At the PBEsol level, a neutral As interstitial in cubic BAs [F-43m] (32-atom cell, As-rich) shows a defect formation enthalpy ΔH_f of 7.60 eV.

According to SCAN, neutral interstitial O in PbSi5C6 [P3m1, trigonal] (36-atom cell, from the pure elements) (remark: doubtful: it includes the strain energy of another functional's geometry) has a defect formation enthalpy ΔH_f of -0.13 eV.

At the PBEsol level, a neutral Al-on-P antisite in zinc-blende AlP [F-43m] (32-atom cell, P-rich) shows a defect formation enthalpy ΔH_f of 5.66 eV.

According to RPBE, a neutral C interstitial in NiSi [Pmmn] (32-atom cell, Ni-rich) (remark: doubtful: it includes the strain energy of another functional's geometry) has a defect formation enthalpy ΔH_f of 4.10 eV.

At the PET-OMat-S (machine-learned potential) level, a neutral N vacancy (site 5 of 8) in Ge3Si3N8 [Pm] (28-atom cell, from the pure elements) shows a defect formation enthalpy ΔH_f of 4.86 eV.

At the PBE+D3(BJ) level, a neutral S-on-Mo antisite (site 2 of 2) in TaWMo2S8 [Pmm2] (24-atom cell, from the pure elements) shows a defect formation enthalpy ΔH_f of 5.63 eV.

According to rev-vdW-DF2, a neutral W-on-Te antisite (next to 3 W) in NbWTe4 [P-6m2] (24-atom cell, from the pure elements) has a defect formation enthalpy ΔH_f of 4.07 eV.

At the PBEsol level, a neutral vacancy on the B sublattice in AlB2-type HfB2 (24-atom cell, B-rich) (remark: doubtful: it includes the strain energy of another functional's geometry) shows a defect formation enthalpy ΔH_f of 3.97 eV.

According to PET-OMat-S (machine-learned potential), a neutral Ni-on-Mo antisite in NiMoP2 [P63/mmc] (32-atom cell, from the pure elements) has a defect formation enthalpy ΔH_f of 1.75 eV.

According to SevenNet-0 (machine-learned potential), a neutral vacancy on the Zn sublattice (site 3 of 6) in Cd2Zn6S7Se [P3m1, trigonal] (48-atom cell, from the pure elements) has a defect formation enthalpy ΔH_f of 3.30 eV.

According to PET-OMat-S (machine-learned potential), a neutral vacancy on the N sublattice (site 2 of 4) in Ga3AlN4 [P3m1, trigonal] (under +3% of biaxial strain in the (0001) plane, 32-atom cell, from the pure elements) has a defect formation enthalpy ΔH_f of 2.89 eV.

At the PBEsol level, a neutral vacancy on the In sublattice in InAlO3 [R3c, rhombohedral] (40-atom cell, from the pure elements) shows a defect formation enthalpy ΔH_f of 8.19 eV.

At the PBEsol level, a neutral H interstitial in ZrReSi [P31m] (27-atom cell, from the pure elements) shows a defect formation enthalpy ΔH_f of -0.10 eV.

According to r²SCAN, neutral interstitial O in Be4Se3S [P-43m, cubic] (64-atom cell, from the pure elements) has a defect formation enthalpy ΔH_f of -0.28 eV.

At the PET-OMat-S+D3(BJ) (machine-learned potential) level, a neutral vacancy on the Pb sublattice in PbSi3C4 [Pmm2, orthorhombic] (32-atom cell, from the pure elements) shows a defect formation enthalpy ΔH_f of 2.36 eV.

According to RPBE, a neutral vacancy on the Pb sublattice in PbSnZnSe3 [P3m1, trigonal] (24-atom cell, from the pure elements) (remark: doubtful: it includes the strain energy of another functional's geometry) has a defect formation enthalpy ΔH_f of 0.58 eV.

According to PBEsol, a neutral vacancy on the K sublattice in K4Br3Cl [Im-3m, cubic] (32-atom cell, from the pure elements) has a defect formation enthalpy ΔH_f of 4.11 eV.

According to PBE, neutral antisite Nb on the Ti sublattice in TiNbN2 [P-6m2, hexagonal] (36-atom cell, from the pure elements) has a defect formation enthalpy ΔH_f of 1.04 eV.

According to revPBE, a neutral Se-on-S antisite (site 1 of 3) in a sheet of Sn2S3Se (36-atom cell, from the pure elements) (remark: doubtful: it includes the strain energy of another functional's geometry) has a defect formation enthalpy ΔH_f of 0.06 eV.

According to PW91, a neutral vacancy on the Se sublattice in CuGaSSe [Cc, monoclinic] (under +0.75% of biaxial strain in the (001) plane ({001} on the underlying tetragonal axes), 32-atom cell, from the pure elements) (remark: doubtful: it includes the strain energy of another functional's geometry) has a defect formation enthalpy ΔH_f of 2.31 eV.

According to PBEsol, a neutral vacancy on the Al sublattice in LaYAl2O6 [R32, rhombohedral] (40-atom cell, from the pure elements) (remark: doubtful: it includes the strain energy of another functional's geometry) has a defect formation enthalpy ΔH_f of 11.99 eV.

According to PBEsol, neutral antisite Pb on the S sublattice in galena (PbS) (54-atom cell, S-rich) (remark: doubtful) has a defect formation enthalpy ΔH_f of 4.29 eV.

At the PBE+D3(BJ) level, a neutral vacancy on the Al sublattice (next to 3 As and 1 P) in Al4PAs3 [Amm2, orthorhombic] (32-atom cell, from the pure elements) (remark: doubtful: it includes the strain energy of another functional's geometry) shows a defect formation enthalpy ΔH_f of 4.27 eV.

According to PBEsol, neutral antisite As on the Ta sublattice in TaNbAsP [Imm2, orthorhombic] (36-atom cell, from the pure elements) has a defect formation enthalpy ΔH_f of 3.95 eV.

According to PBEsol, neutral antisite Ru on the Pt sublattice in Ru3Pt [Pm-3m, cubic] (32-atom cell, Pt-rich) (remark: doubtful) has a defect formation enthalpy ΔH_f of 0.16 eV.

At the LDA level, a neutral Te interstitial in WMoSTe3 [P3m1] (24-atom cell, from the pure elements) (remark: doubtful: it includes the strain energy of another functional's geometry) shows a defect formation enthalpy ΔH_f of 3.10 eV.

At the LDA level, a neutral In-on-Ga antisite in In2GaSb3 [P3m1] (24-atom cell, from the pure elements) shows a defect formation enthalpy ΔH_f of -0.03 eV.

At the LDA level, a neutral vacancy on the Te sublattice (next to 3 Sc) in ScSbSeTe2 [R3m, rhombohedral] (under -1% of biaxial strain in the (0001) plane (on the ordered crystal's own axes), 35-atom cell, from the pure elements) (remark: doubtful: it includes the strain energy of another functional's geometry) shows a defect formation enthalpy ΔH_f of 2.70 eV.

According to r²SCAN, neutral antisite In on the Ga sublattice in Sc2InGaO6 [R3, rhombohedral] (40-atom cell, from the pure elements) has a defect formation enthalpy ΔH_f of 0.82 eV.

At the PBEsol level, a neutral vacancy on the O sublattice (site 3 of 4) in Hf4SnGeSi2O16 [P-4m2, tetragonal] (24-atom cell, from the pure elements) (remark: doubtful: it includes the strain energy of another functional's geometry) shows a defect formation enthalpy ΔH_f of 3.52 eV.

At the PBE level, a neutral Hf interstitial in Hf2TiNiSi8 [Pm] (24-atom cell, from the pure elements) (remark: doubtful: it includes the strain energy of another functional's geometry) shows a defect formation enthalpy ΔH_f of 3.07 eV.

According to SevenNet-l3i5 (machine-learned potential), a neutral Al vacancy (site 4 of 4) in CuAl7 [C2/m] (32-atom cell, Al-rich) has a defect formation enthalpy ΔH_f of 0.29 eV.